K2Mn2STeSe (Cm); DFT (PBEsol); ΔEf: -0.65 eV per atom
monoclinic ReTa4Te10 (Cm, monoclinic); HSE06 hybrid DFT (remark: doubtful: it includes the strain energy of another functional's geometry); ΔEf: -0.39 eV per atom